[DFT-PBE] P2Te (P63/mmc, No. 194), on the lattice of WP2 (remark: without LO-TO splitting): highest Γ-point phonon frequency = 737 cm^-1